First-principles data

N interstitial at the Σ5 (310)[001] symmetric tilt grain boundary in CsCl-type RhAl, one solute per 0.84 nm² of boundary area by PBEsol (remark: not checked against measurements) -> solute-induced change in the work of separation per solute atom in the Rice-Wang model, solute staying where cleavage leaves it (negative = embrittling) 0.53 eV